Calculated properties

According to DFT (PBEsol), a (221) slab of Ti<sub>2</sub>ReAl (#225) has a work function φ of 4.11 eV.
According to r2SCAN meta-GGA, the (10-11) surface of TmPtAs (P-6m2) has a surface energy σ of 1.01 J/m².
According to r2SCAN meta-GGA, the (331) surface of Co2FeGa (Fm-3m) has a work function φ of 4.39 eV.
According to r2SCAN+rVV10, BaHgSe<sub>2</sub> (#36) has a total magnetic moment per atom of 0.00 μB per atom.
According to r2SCAN meta-GGA, Ir<sub>6</sub>ZnAl<sub>5</sub> (#123) has a volumetric mass density of 13.97 g/cm³, an energy relative to competing phases of 9 meV per atom, an E<sub>coh</sub> of 6.12 eV atom⁻¹ and a N(E<sub>F</sub>) of 0.11 per eV per atom.
According to r2SCAN meta-GGA, a (111) slab of Cu<sub>2</sub>PdMoTe<sub>4</sub> (#111) (remark: may be polar) has a surface energy σ of 0.62 J/m².
According to r2SCAN+rVV10, Cs<sub>4</sub>RbBiNbO<sub>3</sub> (#29) has a crystal elongation from the Wulff construction of 1.16, a flatness of the Wulff construction of 1.01, a fraction of the Wulff shape covered by the predominant {hkl} family of 28 %, a Wulff-averaged surface energy of 0.22 J/m², an E<sub>form</sub> (5 nm NP) of -1.505 eV atom⁻¹ and a sphericity of the Wulff shape of 0.93.
According to r2SCAN+rVV10, CsLi<sub>2</sub>TlTiO<sub>4</sub> (#1) has a total magnetic moment per atom of 0.00 μB per atom.
According to HSE06 hybrid DFT, TlAuTe<sub>2</sub> (#127) has a computed smallest valence-to-conduction band separation at the same k-point of 0.98 eV, a computed fundamental gap including spin–orbit effects of 0.15 eV, a volumetric mass density of 8.13 g/cm³ and an energy relative to competing phases of -4 meV per atom.
At the r2SCAN+DMFT at 600 K with a fixed double counting level, V3Ni (Pm-3n) (double counting: fixed, kelvin: 600) shows a minimum of the magnetic-ion character at the VBM and at the CBM (DMFT, 0 if gapless or if the gap is set by a wide band) of 0.00 %.
According to HSE06 hybrid DFT, Sn<sub>2</sub>(CN<sub>2</sub>)<sub>3</sub> (#167) has a computed energy band gap of 2.63 eV.
At the r2SCAN+U level, Sr7AgCu24O32 (Cmmm) shows a V/N of 13.2 Å^3/atom.
At the rev-vdW-DF2 level, SnICl (#59) shows a volumetric mass density of 4.26 g/cm³ and an energy relative to competing phases of 69 meV per atom.
At the r2SCAN+rVV10, against HSE06's band edges level, Zr<sub>Al</sub> in 3R-AgAlO<sub>2</sub> shows a Zr donor ionization energy of 0.13 eV, an acceptor ionisation energy (E<sub>A</sub> − E<sub>V</sub>) of 2.70 eV and a trap depth of the deepest defect level, relative to the nearest band edge of 0.13 eV.
According to r2SCAN+rVV10, Ba3La2Bi3 (P63/mcm) has a V/N of 39.3 Å^3/atom.
At the r2SCAN+rVV10 level, InCl (#63) shows a volumetric mass density of 4.44 g/cm³, an energy relative to competing phases of 7 meV per atom and an E<sub>coh</sub> of 2.98 eV atom⁻¹. In experiments on InCl (Cmcm), the density is 4.18 g/cm³ (red, 298 K). In experiments on InCl (P213), the cohesive energy is 2.95 eV per atom.
At the r2SCAN meta-GGA level, BN (#160) shows a computed energy band gap of 6.31 eV. In experiments on BN (h-BN, P63/mmc), the band gap is 5.9 eV (approximate).
At the r2SCAN+rVV10 level, K<sub>3</sub>CuS<sub>2</sub> (#167) shows a total magnetic moment per atom of 0.00 μB per atom.
According to r2SCAN meta-GGA, a (001) slab of RuAl<sub>2</sub> (#139) has a surface energy σ of 1.77 J/m².
At the r2SCAN meta-GGA level, a (111) slab of Heusler Pd<sub>2</sub>MnAl shows a surface energy σ of 1.64 J/m².
According to r2SCAN meta-GGA, Nb2WRe5N12 (Amm2) (remark: 48% if the elements aren't told apart) has a fraction of the Wulff shape covered by the predominant {hkl} family of 33 %.
At the r2SCAN+rVV10 level, AcSBr (#166) shows a formation energy of -2.47 eV atom⁻¹.
According to r2SCAN meta-GGA, MnAl (#129) has a formation energy of -0.15 eV atom⁻¹. Experiment gives MnAl (phase not stated) a formation enthalpy of -43.4 kJ/mol.
At the r2SCAN+rVV10 level, ordered InTe<sub>0.5</sub>Se<sub>2.5</sub> (#160) shows a volumetric mass density of 5.68 g/cm³, an energy relative to competing phases of 11 meV per atom and an E<sub>coh</sub> of 3.08 eV atom⁻¹.
According to HSE06 hybrid DFT, Ga<sub>3</sub>SbBr<sub>6</sub> (#4) has a computed energy band gap of 3.33 eV.
According to r2SCAN+rVV10, a (101) slab of MgInAlTe<sub>4</sub> (#82) (remark: may be polar) has a surface energy σ of 0.52 J/m².
According to r2SCAN+rVV10, a (001) slab of K<sub>3</sub>Na<sub>3</sub>Bi<sub>7</sub>Te<sub>14</sub> (#6) has a surface energy σ of 0.28 J/m².
At the r2SCAN meta-GGA level, Sn2GeO4 (P42/mbc) shows a Wulff-averaged surface energy of 0.30 J/m², a fraction of the Wulff shape covered by the predominant {hkl} family of 43 %, a flatness of the Wulff construction of 1, a crystal elongation from the Wulff construction of 2.59, a sphericity of the Wulff shape of 0.83 and an E<sub>form</sub> (5 nm NP) of -1.501 eV atom⁻¹.
At the r2SCAN meta-GGA level, KTl<sub>3</sub>UO<sub>5</sub> (#8) shows a formation energy of -1.98 eV atom⁻¹.
At the r2SCAN meta-GGA level, a (01-12) slab of Sr<sub>2</sub>LaN<sub>2</sub>Cl (#164) shows a surface energy σ of 0.50 J/m².
At the r2SCAN+rVV10 level, a (10-10) slab of CoTe<sub>3</sub> (#162) (without spin polarization) shows a work function φ of 4.97 eV.
At the r2SCAN meta-GGA level, SiC (Pnma) shows a modulus of rigidity (G) of 193 GPa and a Young's modulus E of 449 GPa. Experiment gives SiC (phase not stated) a shear modulus of 190 GPa (ceramic) and a Young's modulus of 400 GPa (fibre).